Calculated properties

[r²SCAN] pyrochlore Sn₂Lu₂O₇(111) (remark: may be polar): surface energy per unit area = 1.56 J/m²
[r²SCAN] BaKP(112̄1) (space group P6̄2m, no. 189) (remark: may be polar): surface energy per unit area = 0.40 J/m²
[r²SCAN] BeOs₃Ti₄(103) (space group P4/mmm, no. 123): surface energy per unit area = 3.06 J/m²
[r2SCAN+rVV10] GaSr₂SbS₅(210) (space group Pnma, no. 62): surface energy per unit area = 0.44 J/m²
[r2SCAN+D4] C2F6 (space group C2/m), (10-1) surface: surface energy per unit area = 0.07 J/m²
[r²SCAN] Ag2HgTeBr2 (space group Cmc21), (310) surface: surface energy per unit area = 0.12 J/m²
[r²SCAN] AlCo₂(101̄0) (space group P3̄m1, no. 164): surface energy per unit area = 2.46 J/m²
[r²SCAN] TiSb₂(110) (space group I4/mcm, no. 140): surface energy per unit area = 0.96 J/m²
[r²SCAN] Co₈N(331) (space group Fm3̄m, no. 225): surface energy per unit area = 2.29 J/m²
[r²SCAN] VO(101) (space group Pmmn, no. 59): surface energy per unit area = 1.40 J/m²
[PBEsol] CoMnSi₂(101) (space group P2₁, no. 4), spin-restricted: surface energy per unit area = 2.60 J/m²
[r²SCAN] Ga₂BaGeS₆(110) (space group P1, no. 1): surface energy per unit area = 0.47 J/m²
[r²SCAN] Ga₄PdRu₃(001) (space group P4/mmm, no. 123): surface energy per unit area = 1.62 J/m²
[r²SCAN] Ti6O (space group P-31c), (11-22) surface: surface energy per unit area = 2.07 J/m²
[r2SCAN+rVV10] ScPO₄·2H₂O(121̄) (space group P2₁/c, no. 14): surface energy per unit area = 0.64 J/m²
[r²SCAN] Mn₅Ge₃(0001) (space group P6₃/mcm, no. 193): surface energy per unit area = 1.11 J/m²
[r²SCAN] RhLa₂Si₃(112̄1) (space group P6/mmm, no. 191): surface energy per unit area = 1.30 J/m²
[r²SCAN] Ir₅Mn₃(021) (space group Cmmm, no. 65): surface energy per unit area = 2.65 J/m²
[r²SCAN] V₃Si₂O₈(001) (space group Cmce, no. 64): surface energy per unit area = 2.04 J/m²
[r²SCAN] SnIn₂ZnP₄(102) (space group I4̄, no. 82): surface energy per unit area = 0.78 J/m²
[r²SCAN] AlThSi₂(101̄3) (space group P3̄m1, no. 164): surface energy per unit area = 0.95 J/m²
[r²SCAN] KI(100) (space group Fm3̄m, no. 225): surface energy per unit area = 0.11 J/m²; vs expt.: KI (Fm-3m): surface energy 0.139 J/m² ((001) face, extrapolated to 0 K, cleavage or contact angle)
[r²SCAN] PdDy₂Ge(100) (space group P2₁/m, no. 11): surface energy per unit area = 0.97 J/m²
[r²SCAN] Ni₂Y₃Si₂(100) (space group Pbcm, no. 57): surface energy per unit area = 1.35 J/m²
[r2SCAN+rVV10] SnAsSe(100) (space group C2/m, no. 12): surface energy per unit area = 0.20 J/m²
[r²SCAN] La₈Ge₅Se(110) (space group I4̄, no. 82): surface energy per unit area = 0.88 J/m²
[r²SCAN] Al2TeS2 (space group I41md), (100) surface: surface energy per unit area = 0.59 J/m²
[r²SCAN] Co₂C(101) (space group Pnnm, no. 58): surface energy per unit area = 1.90 J/m²
[r²SCAN] SiO₂(201̄) (space group Cm, no. 8) (remark: may be polar): surface energy per unit area = 1.09 J/m²; vs expt.: SiO2 (amorphous): mean surface energy 0.259 J/m² (296 K, heat of solution)
[r²SCAN] Sn₃GaCo₄(101̄1) (space group R3, no. 146): surface energy per unit area = 0.91 J/m²
[r²SCAN] MnSn2 (space group I4/mcm), (110) surface: surface energy per unit area = 0.68 J/m²
[r2SCAN+rVV10] chalcopyrite MgSiAs₂(110) (space group I4̄2d, no. 122): surface energy per unit area = 0.85 J/m²